First-principles data

formula; case; functional; remark; result
bare Cu(111); "reaction HfCp2Me2 → Hf(C5H5)2Me* + Me* (HfCp2Me2 = bis(cyclopentadienyl)dimethylhafnium) at a full inhibitor layer of 3-hexyne (bound by hexyne → C6H9* + ½ H2; 2.7 per nm²), 1.48 nm² cell, gas at 10 Pa"; transition-state theory on r²SCAN+rVV10; "not checked against measurements; a product has no bond to the surface, and might desorb; from a constrained structure, not a true saddle; the inhibitors move aside, over an unknown barrier; with estimated vibrations"; log10 of the reverse rate constant in s⁻¹ (250 °C) 9.8
clean Ru(10-10) surface; "reaction [C6H5N]H* + Hf(NMe2)4 → [C6H5N]Hf(NMe2)3* + HNMe2 (Hf(NMe2)4 = tetrakis(dimethylamido)hafnium) at a full inhibitor layer of aniline (bound by aniline → C6H6N* + ½ H2; 3.3 per nm²), 10 Pa gas pressure, 0.92 nm² cell"; transition-state theory on rev-vdW-DF2//r²SCAN+rVV10; "not checked against measurements; its electronic state is in doubt; r2SCAN+rVV10's magnetism here may be an artefact; with estimated vibrations"; "log10 of the reverse rate constant in s⁻¹ (250 °C) 7.7; log10 of the reaction probability per collision (250 °C) -17.1"
clean Mo(110) surface; "reaction MoCl5 → MoCl4* + Cl* at a full inhibitor layer of FC6H4NH2 (bound by FC6H4NH2 → C6H5NF* + ½ H2; 2.6 per nm²), 10 Pa gas pressure, 1.54 nm² cell"; transition-state theory on r²SCAN+rVV10; "not checked against measurements; from a constrained structure, not a true saddle; other bonds change too; the inhibitors move aside, over an unknown barrier; with estimated vibrations"; log10 of the reverse rate constant in s⁻¹ (400 °C) 9.9
amorphous HfO2 with 6.7 OH/nm²; reaction O-H* + Mo(NMe2)4 → O-Mo(NMe2)3* + HNMe2 (Mo(NMe2)4 = tetrakis(dimethylamido)molybdenum), 10 Pa gas pressure, 1.19 nm² cell; transition-state theory on rev-vdW-DF2//r²SCAN+rVV10; "this method missed its lab check on sticking probabilities; a spin crossing wasn't calculated; its electronic state is in doubt; one patch of a glass that a learned potential made; the path was followed in a higher electronic state"; "log10 of the reverse rate constant in s⁻¹ (250 °C) 6.2; log10 of the reaction probability per collision (250 °C) -2.8"